Calculated properties

Compound & Symmetry & System & Functional & Remark & Result \\
\hline
BaMn3As3 & P63/m & (0001) surface, 8.2 Å film & PBEsol+DMFT & - & largest long-lived d-shell local moment in the paramagnetic state 1.046 μB; largest instantaneous d-electron local moment 2.236 μB; m*/m$_{band}$ 2.381 \\
tetragonal RhPt$_4$Al$_5$ & P4/m & neutral aluminum vacancy defect (14-fold site), 30-atom cell & HSE06 hybrid DFT & - & DOS within ~0.4 eV of E$_F$ 0.351 states/eV per atom \\
monoclinic Ag$_2$Zn$_3$Ga$_2$(100) slab & C2/m & 13.0 Å film & r2SCAN+SOC & doubtful: it includes the strain energy of another functional's geometry & γ$_{surf}$ 1.0 J/m^2 \\
tetragonal Ti$_8$Nb(110) slab & I4/mmm & 12.3 Å film & HSE06 hybrid DFT & doubtful: it includes the strain energy of another functional's geometry & γ$_{surf}$ 1.9 J/m^2 \\
monoclinic Ca$_4$HfPtO$_8$ & P2/m & - & r2SCAN meta-GGA & - & ΔE$_f$ -2.9 eV per atom \\
tetragonal SrMg$_2$Ag$_4$(100) slab & I4/mmm & 7.2 Å film & DFT (PBEsol) & doubtful & DOS within ~0.2 eV of E$_F$ 0.479 states/eV per atom \\
Ti2TaIr & P4/mmm & (110) surface, 4.4 Å film & DFT (PBEsol) & - & DOS within ~0.2 eV of E$_F$ 1.117 states/eV per atom \\
Be3Zn3Si5GeAs12 & P1 & - & PET-MAD-S 1.6 (machine-learned potential) & - & polycrystalline shear wave velocity 3.336 km/s; elastic-constant Debye temperature T$_D$ 402.1 K \\
monoclinic ordered Mg$_{0.75}$Zn$_{0.25}$O & Pm & - & HSE06 hybrid DFT & - & calculated E$_{gap}$ 4.2 eV \\
rock-salt ScN & Fm-3m & Ge substituting for Sc, 1 in 27 & r2SCAN meta-GGA & - & substitutional energy 5.9 eV \\
Hf10VSnSb4 & C2 & Bi substituting for Sb, 1 in 8 & HSE06 hybrid DFT & - & DOS within ~0.4 eV of E$_F$ 0.580 states/eV per atom \\
triclinic CuC$_2$NH$_2$Br & P$\bar{1}$ & freestanding sheet, 1 layer & rVV10 & - & valence band maximum below the vacuum level 4.6 eV \\
Mg2HfTi3O10 & Cm & - & DFT (PBEsol) & - & bulk modulus 166 GPa \\
orthorhombic La$_2$PtPd$_5$ & Pbam & zinc on the platinum site, 1 in 4 & DFT (PBEsol) & - & DOS within ~0.4 eV of E$_F$ 0.241 states/eV per atom \\
tetragonal BaZn$_2$GeSi & I4mm & neutral antisite silicon on the zinc sublattice, 25-atom cell & TM & - & DOS within ~0.4 eV of E$_F$ 0.308 states/eV per atom \\
Hf3ZrS5Se3 & P3m1 & Bi substituting for Hf (site 2 of 3), 1 in 9 & r2SCAN+D3(BJ) & - & calculated largest energy gap near the Fermi level 0.410 eV; calculated energy gap between occupied and unoccupied states 0.000 eV \\
hexagonal Fe(10$\bar{1}$0) slab & P6/mmm & 7.8 Å film & DFT (PBEsol) & doubtful & DOS within ~0.2 eV of E$_F$ 1.616 states/eV per atom; spin polarisation near the Fermi level -3.56 %; maximum atom-resolved spin moment 2.435 μB \\
FePd3Cu & Cmcm & (001) surface, 7.7 Å film & HSE06 hybrid DFT & doubtful: the cells may be in different spin or electronic states, so their differences needn't come from the stated change & magnetization M 0.8 μB per atom \\
tetragonal YSc$_2$In$_2$N$_5$(110) slab & I4/mmm & 4.6 Å film & r2SCAN meta-GGA & - & avg. NN distance r$_{NN}$ 2.219 Å; slab thickness between the outermost nuclei 2.488 Å; smallest interatomic separation 2.116 Å \\
hexagonal Ti$_4$C$_3$Bi & P6$_3$/mmc & - & HSE06 hybrid DFT & - & bulk modulus 161 GPa \\
hexagonal Ba$_2$Ga$_3$Ge & P6/mmm & - & vdW-DF-C09 & - & DOS within ~0.4 eV of E$_F$ 0.473 states/eV per atom \\
orthorhombic Rb$_2$CdPb & Cmcm & - & PET-OMat-S (machine-learned potential) & - & ΔE$_f$ -0.2 eV per atom \\
PdAuAgIn2 & P3m1 & - & HISS & - & DOS within ~0.4 eV of E$_F$ 0.326 states/eV per atom \\
Ca5Zn4Ge & P4/mmm & (110) surface, 5.1 Å film & HSE06 hybrid DFT & - & DOS within ~0.2 eV of E$_F$ 0.447 states/eV per atom \\
Bi2O2BrI & P4mm & - & r2SCAN meta-GGA & - & electron effective mass m* 0.36 m₀ \\
trigonal Sn$_5$C$_3$Ge$_2$ & P3m1 & neutral tin vacancy defect (site 1 of 5), 30-atom cell & optB88-vdW & - & DOS within ~0.4 eV of E$_F$ 0.261 states/eV per atom \\
BaSeS & Cmcm & - & optB86b-vdW & - & electron effective mass m* 0.53 m₀ \\
monoclinic TiGa$_2$F$_8$(010) slab & C2/m & 10.3 Å film & r2SCAN meta-GGA & - & valence band maximum below the vacuum level 6.9 eV \\
monoclinic HgIrCl$_6$ & C2 & freestanding sheet, 2 layers & r2SCAN+D3(BJ) & - & spin polarisation near the Fermi level -85.04 %; maximum atom-resolved spin moment 0.567 μB \\
hexagonal PdSn(11$\bar{2}$0) slab & P6$_3$/mmc & 8.1 Å film & SevenNet-l3i5 (machine-learned potential) & - & γ$_{surf}$ 0.7 J/m^2 \\
monoclinic CaV$_2$O$_6$ & C2/m & tungsten on the vanadium site, 1 in 6 & DFT (PBEsol) & - & unit-cell edge length a 10.46 Å; unit-cell parameter b 3.664 Å; unit-cell parameter c 7.172 Å; ⟨d$_{NN}$⟩ (dopant site, 5-fold coordination) 1.861 Å; atomic volume change ΔΩ/Ω$_0$ -0.643 % \\
Y2Ir2O7 & Fd-3m & - & r2SCAN meta-GGA & - & DOS within ~0.4 eV of E$_F$ 0.414 states/eV per atom \\